First-principles data

Task: estimate the r2SCAN meta-GGA result for an O atom (bonded to 1 In and 2 Zn; 3.62 Å from the defect) at an O vacancy holding one H (charge -1; as H on metal; the missing O was bonded to 1 In, 1 Ga and 2 Zn; nearest metals In at 1.7 Å, In at 2.1 Å, Zn at 2.2 Å, Ga at 2.7 Å and Zn at 3.2 Å) in amorphous In-Ga-Zn-O (In:Ga:Zn = 1:1:2) (remark: not checked against measurements; a learned potential made the glass; metals trap two of the electrons, and in HSE06 such forms are almost never as stable as charge +1; includes a lasting rearrangement of the glass; without the cell's charged background, about 0.2 eV higher per unit of positive charge; with the core hole its sign may differ).
Answer: initial-state ΔBE(O 1s) vs. the O mean in the defect-free film -0.71 eV and initial-state ΔBE(O 1s) vs. the same atom without the defect -0.04 eV

Task: estimate the r2SCAN+rVV10 result for a rearranged OH-bearing amorphous Al2O3 surface at an adsorbed HCl coverage of 7.2 nm⁻² (cell area 1.11 nm²) (remark: a rebuilt layer, which a real surface needn't reach; one patch of a glass that a learned potential made).
Answer: mean Bader charge of added Cl bonded to 1 Al -0.79 e and mean Cl-Al bond length for added Cl bonded to 1 Al 2.230 angstrom